crystal  space group  case  theory  remark  result
H2 adsorbed on Co/Si-terminated CoSi(100) precovered with 17.9 H per nm²  -  1.17 nm² cell  rev-vdW-DF2  this method missed its lab check on clean surfaces; it binds differently on the clean surface  change in adsorption energy relative to the clean surface (positive = weaker binding) 0.58 eV
pre-reaction complex for the gas-phase abstraction reaction CoCl2 + SiCl3 → CoCl + SiCl4  -  spin triplet  ωB97X-D3(BJ)  -  ΔS(298 K, 1 bar) relative to separated reactants -157.7 J/(mol K); d(Co–Si) of the additional bond between the reactants 2.32 angstrom; Mayer bond index of the additional Co–Si bond joining the two reactants 0.72; Hirshfeld charge of the first reactant fragment -0.12 e; total spin population on the atoms of the first reactant 2.24
monoclinic HfO2  P21/c  substitutional Al on the Hf site complexed with substitutional Al on the Hf site, charge -1, spin 1/2, about C1 symmetry, nucleus: Hf with 7 O at 2.09 to 2.24 Å, 3.38 Å from the atom with the most spin  DD-PBE0 on HSE06 geometries  this charge is never the stable one  net unpaired spin inside the atomic Voronoi polyhedron -0.003 electrons
gas-phase reaction SiCl(CH3)3 + PH3 → CH3Si(CH3)2PH2 + HCl  -  -  transition-state theory with Eckart tunneling on r2SCAN-D4//ωB97X-D3(BJ)  the same calculation in ωB97M-V missed its lab check on rates  log10 k_HPL at 100 °C (k in cm³/molecule/s) -32.7; log10 k_HPL at 200 °C (k in cm³/molecule/s) -28.6; log10 k_HPL at 300 °C (k in cm³/molecule/s) -26.0; log10 k_HPL at 400 °C (k in cm³/molecule/s) -24.1